DFT results

Sb2SiZn in I-42d by PET-OMat-S (machine-learned potential) → E_f 0.04 eV/atom
ordered Sn0.5Ge0.5S in Pmc21, periodic 3/3 multilayer by rev-vdW-DF2 → E_f -0.49 eV/atom